{"compound": "CuMgAs", "space_group": "P63mc", "method": "DFT-PBEsol", "heat of formation [eV per atom]": -0.3}
{"compound": "MgHgS2", "space_group": "R-3m", "method": "PBEsol+D3(BJ)", "remark": "doubtful: it includes the strain energy of another functional's geometry", "heat of formation [eV per atom]": -0.8}
{"compound": "intermetallic VAl", "space_group": "No. 63", "method": "DFT-r2SCAN", "heat of formation [eV per atom]": -0.2}
{"compound": "intermetallic Ta4Ni5Ir3", "space_group": "No. 12", "method": "DFT-HSE06", "heat of formation [eV per atom]": -0.3}
{"compound": "CaSn2Se2S", "space_group": "No. 38", "method": "optB88-vdW", "heat of formation [eV per atom]": -1.1}
{"compound": "TiTaAlC (titanium tantalum aluminum carbide)", "space_group": "No. 187", "method": "LDA+SOC", "remark": "doubtful: it includes the strain energy of another functional's geometry", "heat of formation [eV per atom]": -0.7}
{"compound": "Be3Zn5S5Se3", "space_group": "No. 156", "method": "PET-OMat-S+D3(BJ) (machine-learned potential)", "heat of formation [eV per atom]": -0.8}
{"compound": "LiScSSe", "space_group": "No. 9", "method": "DFT-r2SCAN", "heat of formation [eV per atom]": -1.7}